Calculated properties

Q: What does RPBE//rev-vdW-DF2 give for the reaction MoHCp(CO)3(g) + 10 N2O(g) → Mo(s) + 5 CO2(g) + 3 CO(g) + 3 H2(g) + 10 N2(g) (remark: this method missed its lab check, putting depositions too far uphill)?
A: The reaction energy (electronic) is -21.49 eV, the Δ_rG at 200 °C, p_i = 1 bar for every gas is -29.23 eV, the Δ_rG at 300 °C, p_i = 1 bar for every gas is -30.63 eV and the Δ_rG at 400 °C, p_i = 1 bar for every gas is -32.05 eV.

Q: What does RPBE//rev-vdW-DF2 give for the reaction Ni(CH2CHCH2)Cp(g) + 1.089 AlH(CH3)2(g) → NiAl(s) + 0.08929 AlCp(g) + 1.946 CpH(g) + 11/4 H2(g) (remark: this method missed its lab check, putting depositions too far uphill)?
A: The reaction energy (electronic) is -0.58 eV, the Δ_rG at 200 °C, p_i = 1 bar for every gas is -2.14 eV, the Δ_rG at 300 °C, p_i = 1 bar for every gas is -2.39 eV and the Δ_rG at 400 °C, p_i = 1 bar for every gas is -2.64 eV.

Q: What does r2SCAN+rVV10//rev-vdW-DF2 give for the reaction Ir(CH2CHCHCH2)Cp(g) + 5/8 CH3OH(g) → Ir(s) + 9/4 CH2CHCHCH2(g) + 5/8 CO(g) (remark: this method missed its lab check, putting depositions too far uphill)?
A: The reaction energy (electronic) is 0.50 eV, the Δ_rG at 200 °C, p_i = 1 bar for every gas is -0.79 eV, the Δ_rG at 300 °C, p_i = 1 bar for every gas is -1.03 eV and the Δ_rG at 400 °C, p_i = 1 bar for every gas is -1.28 eV.

Task: estimate the rev-vdW-DF2 result for the reaction 7/3 Al(CH3CH(CH2)CH3)3(g) + 1/3 [CuI]3(g) → CuAl2(s) + 1/3 AlI3(g) + 7 CH3C(CH2)CH3(g) + 7/2 H2(g) (remark: this method missed its lab check, putting depositions too far uphill).
Answer: reaction energy (electronic) 3.55 eV, Δ_rG at 200 °C, p_i = 1 bar for every gas -3.13 eV, Δ_rG at 300 °C, p_i = 1 bar for every gas -4.31 eV and Δ_rG at 400 °C, p_i = 1 bar for every gas -5.49 eV

Q: What does RPBE//rev-vdW-DF2 give for the reaction 2 Ni(tmeda)Cl2(g) + 7 Al(CH3)3(g) → Ni2Al3(s) + 4 Al(CH3)2Cl(g) + 2 tmeda(g) + 13 CH3(g) (tmeda: tetramethylethylenediamine) (remark: this method missed its lab check, putting depositions too far uphill)?
A: The reaction energy (electronic) is 14.76 eV, the Δ_rG at 200 °C, p_i = 1 bar for every gas is 6.70 eV, the Δ_rG at 300 °C, p_i = 1 bar for every gas is 5.28 eV and the Δ_rG at 400 °C, p_i = 1 bar for every gas is 3.88 eV.

Task: estimate the rev-vdW-DF2 result for the reaction RuOF4(g) + 2 HCHO(g) → Ru(s) + CO2(g) + CO(g) + 4 HF(g) (remark: this method missed its lab check, putting depositions too far uphill).
Answer: reaction energy (electronic) -4.66 eV, Δ_rG at 200 °C, p_i = 1 bar for every gas -6.54 eV, Δ_rG at 300 °C, p_i = 1 bar for every gas -6.92 eV and Δ_rG at 400 °C, p_i = 1 bar for every gas -7.31 eV

Q: What does rev-vdW-DF2 give for the reaction 2 Ru(dmbd)(CO)3(g) + 3 SiH4(g) → Ru2Si3(s) + 6 C2H2(g) + 6 CO(g) + 10 H2(g) (dmbd: 2,3-dimethylbutadiene) (remark: this method missed its lab check, putting depositions too far uphill)?
A: The reaction energy (electronic) is 17.52 eV, the Δ_rG at 200 °C, p_i = 1 bar for every gas is 4.51 eV, the Δ_rG at 300 °C, p_i = 1 bar for every gas is 2.19 eV and the Δ_rG at 400 °C, p_i = 1 bar for every gas is -0.14 eV.

Task: estimate the r2SCAN+rVV10//rev-vdW-DF2 result for the reaction 2 Ru(acac)3(g) + 21/2 [AlH(CH3)2]2(g) → Ru2Al3(s) + 4 AlH2(acac)(g) + 14 Al(CH3)3(g) + 2 Hacac(g) + 11/2 H2(g) (Hacac: acetylacetone (enol), acac: acetylacetonate) (remark: this method missed its lab check, putting depositions too far uphill).
Answer: reaction energy (electronic) -2.15 eV, Δ_rG at 200 °C, p_i = 1 bar for every gas -12.61 eV, Δ_rG at 300 °C, p_i = 1 bar for every gas -14.61 eV and Δ_rG at 400 °C, p_i = 1 bar for every gas -16.60 eV

Task: estimate the rev-vdW-DF2 result for the reaction Mo(N(CH3)2)4(g) + 4 SiH2I2(g) → MoSi2(s) + 2 SiI4(g) + 4 CH3NCH2(g) + 6 H2(g) (remark: this method missed its lab check, putting depositions too far uphill).
Answer: reaction energy (electronic) 1.42 eV, Δ_rG at 200 °C, p_i = 1 bar for every gas -3.42 eV, Δ_rG at 300 °C, p_i = 1 bar for every gas -4.26 eV and Δ_rG at 400 °C, p_i = 1 bar for every gas -5.12 eV

Task: estimate the r2SCAN+rVV10//rev-vdW-DF2 result for the reaction 2 Ni(CH2CHCH2)Cp(g) + SiH2Cl2(g) → Ni2Si(s) + 2 CpH(g) + 2 CH2CCH2(g) + 2 HCl(g) (remark: this method missed its lab check, putting depositions too far uphill).
Answer: reaction energy (electronic) 1.99 eV, Δ_rG at 200 °C, p_i = 1 bar for every gas -0.37 eV, Δ_rG at 300 °C, p_i = 1 bar for every gas -0.82 eV and Δ_rG at 400 °C, p_i = 1 bar for every gas -1.26 eV

Task: estimate the optB88-vdW//rev-vdW-DF2 result for the reaction TaCp(CO)4(g) + 5/2 SiH2Cl2(g) → TaSi2(s) + 1/2 SiCl2(g) + 5/2 C2H2(g) + 4 CO(g) + 1/2 H2(g) + 4 HCl(g) (remark: this method missed its lab check, putting depositions too far uphill).
Answer: reaction energy (electronic) 11.70 eV, Δ_rG at 200 °C, p_i = 1 bar for every gas 5.69 eV, Δ_rG at 300 °C, p_i = 1 bar for every gas 4.55 eV and Δ_rG at 400 °C, p_i = 1 bar for every gas 3.42 eV

Q: What does rev-vdW-DF2 give for the reaction IrH(PF3)4(g) + 1/2 Si2Cl6(g) + H2(g) → IrSi(s) + 4 PF3(g) + 3 HCl(g) (remark: this method missed its lab check, putting depositions too far uphill)?
A: The reaction energy (electronic) is 2.85 eV, the Δ_rG at 200 °C, p_i = 1 bar for every gas is -0.78 eV, the Δ_rG at 300 °C, p_i = 1 bar for every gas is -1.47 eV and the Δ_rG at 400 °C, p_i = 1 bar for every gas is -2.15 eV.

Task: estimate the r2SCAN+rVV10//rev-vdW-DF2 result for the reaction Ir(CH2CHCH2)3(g) + 3/2 Al(CH3)2Cl(g) → IrAl(s) + 1/2 AlCl3(g) + 3 CH3CHCH2(g) + 3/2 C2H2(g) + 3/2 H2(g) (remark: this method missed its lab check, putting depositions too far uphill).
Answer: reaction energy (electronic) 1.11 eV, Δ_rG at 200 °C, p_i = 1 bar for every gas -1.92 eV, Δ_rG at 300 °C, p_i = 1 bar for every gas -2.47 eV and Δ_rG at 400 °C, p_i = 1 bar for every gas -3.02 eV

Q: What does optB88-vdW//rev-vdW-DF2 give for the reaction 2 TaBr5(g) + 13/2 [AlH(CH3)2]2(g) → Ta2Al(s) + 5 Al(CH3)3(g) + 4 Al(CH3)2Br(g) + 3 Al(CH3)Br2(g) + 13/2 H2(g) (remark: this method missed its lab check, putting depositions too far uphill)?
A: The reaction energy (electronic) is 0.75 eV, the Δ_rG at 200 °C, p_i = 1 bar for every gas is -6.90 eV, the Δ_rG at 300 °C, p_i = 1 bar for every gas is -8.38 eV and the Δ_rG at 400 °C, p_i = 1 bar for every gas is -9.86 eV.

Task: estimate the RPBE//rev-vdW-DF2 result for the reaction 2 Al(CH3CH(CH2)CH3)3(g) + Ni(acac)2(g) → Ni(s) + 2 Al(CH3CH(CH2)CH3)2(acac)(g) + 2 CH3C(CH2)CH3(g) + H2(g) (acac: acetylacetonate) (remark: this method missed its lab check, putting depositions too far uphill).
Answer: reaction energy (electronic) -2.96 eV, Δ_rG at 200 °C, p_i = 1 bar for every gas -4.53 eV, Δ_rG at 300 °C, p_i = 1 bar for every gas -4.80 eV and Δ_rG at 400 °C, p_i = 1 bar for every gas -5.08 eV

Q: What does rev-vdW-DF2 give for the reaction Co(CH2CHCH2)(CO)3(g) + 6 SiH2Cl2(g) → CoSi2(s) + 4 SiHCl3(g) + CH3CHCH2(g) + 3 CO(g) + 7/2 H2(g) (remark: this method missed its lab check, putting depositions too far uphill)?
A: The reaction energy (electronic) is 0.11 eV, the Δ_rG at 200 °C, p_i = 1 bar for every gas is -2.60 eV, the Δ_rG at 300 °C, p_i = 1 bar for every gas is -3.11 eV and the Δ_rG at 400 °C, p_i = 1 bar for every gas is -3.63 eV.